* TiWRu2 (P4/mmm, #123), ε_biax = -3% in the (001) plane: PBEsol unit cell dimension a 2.868 Å, lattice parameter c 6.801 Å, density 12.87 g/cm³, mean nearest-neighbour (NN) spacing 2.611 Å, distance from tungsten to the closest atom in its first coordination shell 2.722 Å, longest W–neighbour distance in the first coordination sphere 3.400 Å
* CoNi3Si8 (Pm-3m, #221): PBE unit cell dimension a 5.407 Å, density 4.828 g/cm³, mean nearest-neighbour (NN) spacing 2.329 Å, distance from cobalt to the closest atom in its first coordination shell 2.323 Å, longest Co–neighbour distance in the first coordination sphere 2.323 Å
* PtReS4 (P2/m, #10), pressure: 4 GPa: rev-vdW-DF2 unit cell dimension a 4.877 Å, unit cell dimension b 3.291 Å, lattice parameter c 6.317 Å, density 8.354 g/cm³, mean nearest-neighbour (NN) spacing 2.379 Å, distance from rhenium to the closest atom in its first coordination shell 2.369 Å
* 1T-PdSe2, pressure: 3 GPa: PBEsol unit cell dimension a 3.727 Å, lattice parameter c 4.619 Å, density 7.902 g/cm³, mean nearest-neighbour (NN) spacing 2.504 Å, minimum Pd–neighbor distance d_min 2.504 Å [experiment: PdSe2 (distorted pyrite-type orthorhombic, Pbca) at ambient pressure: density 6.77 g/cm³]
* Hf3Ge2 (P4/mbm, #127): r²SCAN unit cell dimension a 7.103 Å, lattice parameter c 3.698 Å, density 12.12 g/cm³, mean nearest-neighbour (NN) spacing 2.698 Å [experiment: a = 7.06, c = 3.72 Å (U3Si2 type)]
* Hf4Zr3Mn (Pmm2, #25): PBE unit cell dimension a 3.184 Å, unit cell dimension b 9.947 Å, lattice parameter c 5.496 Å, density 9.947 g/cm³, mean nearest-neighbour (NN) spacing 3.019 Å, distance from hafnium to the closest atom in its first coordination shell 2.939 Å
* PbRuP2 (R3m, #160), pressure: 2 GPa: PBEsol unit cell dimension a 3.838 Å, lattice parameter c 20.19 Å, density 7.158 g/cm³, mean nearest-neighbour (NN) spacing 2.328 Å, distance from phosphorus to the closest atom in its first coordination shell 2.218 Å, longest P–neighbour distance in the first coordination sphere 2.255 Å
* trigonal Te (P3121, #152), +2.25% uniaxial strain parallel to [1-100]: PBEsol unit cell dimension a 4.387 Å, lattice parameter c 5.914 Å, density 6.537 g/cm³, mean nearest-neighbour (NN) spacing 2.903 Å, distance from tellurium to the closest atom in its first coordination shell 2.900 Å, longest Te–neighbour distance in the first coordination sphere 2.907 Å [experiment: unstrained Te (hexagonal, P3121): a = 4.457, c = 5.927 Å; unstrained Te (trigonal, P3121): density 6.2 g/cm³ (298 K)]
* ScB3N4 (Imm2), at 3 GPa: r2SCAN+rVV10 unit cell dimension a 2.640 Å, unit cell dimension b 11.69 Å, lattice parameter c 5.081 Å, density 2.826 g/cm³, mean nearest-neighbour (NN) spacing 1.516 Å, average of the 3 shortest interatomic distances from the Sc site 1.840 Å
* WZrS4 (C2/m), at 3 GPa: PBE+D3(BJ) unit cell dimension a 23.77 Å, unit cell dimension b 3.274 Å, lattice parameter c 5.806 Å, density 6.122 g/cm³, mean nearest-neighbour (NN) spacing 2.432 Å, average of the 6 shortest interatomic distances from the Zr site 2.530 Å
* ZrSi2O6 (C2, #5), +2.4% uniaxial strain parallel to [010]: PBEsol unit cell dimension a 9.891 Å, unit cell dimension b 5.013 Å, lattice parameter c 5.809 Å, density 2.808 g/cm³, mean nearest-neighbour (NN) spacing 1.669 Å, distance from zirconium to the closest atom in its first coordination shell 1.936 Å
* BiCoO3 (R3c, #161): PBEsol unit cell dimension a 5.406 Å, lattice parameter c 12.86 Å, density 9.668 g/cm³, mean nearest-neighbour (NN) spacing 2.008 Å, distance from cobalt to the closest atom in its first coordination shell 1.920 Å, longest Co–neighbour distance in the first coordination sphere 1.954 Å